Computed values

Q: What does DFT-LDA give for Y4HfN5 [#87] (remark: doubtful: it includes the strain energy of another functional's geometry)?
A: The energy of formation is -2.37 eV/atom.

Q: What does optPBE-vdW give for Cd4Sn2SeS7 [Pm] (remark: doubtful: it includes the strain energy of another functional's geometry)?
A: The energy of formation is -0.59 eV/atom.

Task: estimate the HSE result for WIr3Co2 [#12] (remark: doubtful: it includes the strain energy of another functional's geometry).
Answer: energy of formation -0.10 eV/atom

Q: What does r²SCAN give for MgSc5Zn4 [#123]?
A: The energy of formation is -0.35 eV/atom.

Task: estimate the PET-OMat-S (machine-learned potential) result for RbSbS2 [P-1].
Answer: energy of formation -0.74 eV/atom

Task: estimate the PET-OMat-S (machine-learned potential) result for Zr4Co4AlGa [C2/m].
Answer: energy of formation -0.49 eV/atom

Q: What does r²SCAN give for KNaPdS2 [Cmc21]?
A: The energy of formation is -1.04 eV/atom.

Task: estimate the r²SCAN result for MnRu4Ir [#6] (remark: doubtful: it includes the strain energy of another functional's geometry).
Answer: energy of formation 0.04 eV/atom

Task: estimate the GGA-PBEsol result for AgCu9 [#47].
Answer: energy of formation 0.04 eV/atom

Task: estimate the SevenNet-l3i5 (machine-learned potential) result for HgZn4S3Te2 [#160].
Answer: energy of formation -0.48 eV/atom

Q: What does HSE give for ZrPdIn2 [#123] (remark: doubtful: it includes the strain energy of another functional's geometry)?
A: The energy of formation is -0.59 eV/atom.

Q: What does BLYP give for In8Bi7P [#44] (remark: doubtful: it includes the strain energy of another functional's geometry)?
A: The energy of formation is -0.01 eV/atom.

Q: What does GGA-PBEsol give for Ta3Nb4CN6 [#156]?
A: The energy of formation is -1.19 eV/atom.

Q: What does r²SCAN give for Fe3Co4 [#139] (remark: doubtful: it includes the strain energy of another functional's geometry)?
A: The energy of formation is -0.19 eV/atom.

Task: estimate the HSE result for SrIn2Bi [Pmmn] (remark: doubtful: it includes the strain energy of another functional's geometry).
Answer: energy of formation -0.38 eV/atom

Q: What does HSE give for Co3RhAs4S4 [#146]?
A: The energy of formation is -0.58 eV/atom.

Task: estimate the r²SCAN result for Fr2KYBr6 [Fm-3m].
Answer: energy of formation -2.23 eV/atom

Q: What does HSE give for HgPb2Br4 [#12] (remark: doubtful: it includes the strain energy of another functional's geometry)?
A: The energy of formation is -0.87 eV/atom.

Q: What does PET-MAD-S 1.6 (machine-learned potential) give for Ag6Cu [R-3m]?
A: The energy of formation is 0.05 eV/atom.

Task: estimate the HSE result for Ca6SnSiNF [F-43m].
Answer: energy of formation -1.22 eV/atom

Q: What does GGA-PBEsol give for Ta3Ru2Al [#123]?
A: The energy of formation is -0.23 eV/atom.

Task: estimate the vdW-DF2 result for Ba3Sr3Sn2O2 [#166].
Answer: energy of formation -1.70 eV/atom

Task: estimate the r²SCAN result for Ti4Nb3WCu4 [#107].
Answer: energy of formation -0.09 eV/atom

Task: estimate the r²SCAN result for Cs2Pb2IBr5 [#8].
Answer: energy of formation -1.56 eV/atom

Q: What does PET-OMAD-S (machine-learned potential) give for Ag2SnGeSi2P6 [#1]?
A: The energy of formation is -0.05 eV/atom.

Q: What does HSE give for Pd9Sn2Bi [#123]?
A: The energy of formation is -0.60 eV/atom.

Q: What does HSE give for Au5Ag6Ga [#71] (remark: doubtful: it includes the strain energy of another functional's geometry)?
A: The energy of formation is -0.07 eV/atom.

Task: estimate the r2SCAN+D3(BJ) result for a nanosheet of MgSb2F8 [#12] (layer count 1).
Answer: energy of formation -2.77 eV/atom

Task: estimate the PBEsol+D3(BJ) result for a nanosheet of GaSBr [#31] (layer count 1) (remark: doubtful: it includes the strain energy of another functional's geometry).
Answer: energy of formation -0.86 eV/atom

Task: estimate the SevenNet-l3i5 (machine-learned potential) result for Ti5WCo4 [#123].
Answer: energy of formation -0.38 eV/atom

Q: What does r2SCAN+SOC give for weissbergite (TlSbS2) (remark: doubtful: it includes the strain energy of another functional's geometry)?
A: The energy of formation is -0.39 eV/atom.

Task: estimate the r²SCAN result for AgCu2GaS4 [#31].
Answer: energy of formation -0.43 eV/atom